Simulation summary

| crystal | symmetry | method | volume [Å³/atom] |
|---|---|---|---|
| Au1 Cu3 Sn4 | No. 10 | SevenNet-l3i5 (machine-learned potential) | 20 |